Crystal & Symmetry & Theory & E$_f$ [eV atom⁻¹] \\
\hline
Ti$_2$TaMoCo$_8$ & P3m1 & PET-OMat-S (machine-learned potential) & -0.20 \\
HgBe2SeTe2 & Imm2 & PET-MAD-S 1.6+D3(BJ) (machine-learned potential) & -0.40 \\